DFT results

[r2SCAN] KAlMo2O8 (P-3m1): hole self-trapping energy = 0.43 eV, depth of the self-trapped hole's level = 1.70 eV